DFT results

At the r2SCAN level, one added water molecule (whole or as two hydroxyls) in amorphous Ga2O3 (at a site beside a void where it rests at charge 0 as two hydroxyls, with O bonded to Ga at 1.82 Å, Ga at 2.08 Å, and O bonded to Ga at 1.88 Å, Ga at 1.98 Å) (remark: a learned potential made the glass; not checked against measurements, and a related check on crystals missed; one site in one model) shows an E(2 OH) − E(intact molecule) of -0.41 eV.